RPBE at r2SCAN's lattice run on 4H-carborundum (P6_3mc, no. 186), fluorine at the carbon position adjacent to a carbon-on-silicon antisite defect (F_C–C_Si), 4H polytype, charge +2, Cs symmetry finished: mean distance from C to 3 C neighbours (for the defect's C) = 1.555 Å, mean distance from F to 2 Si neighbours (for the defect's F) = 1.958 Å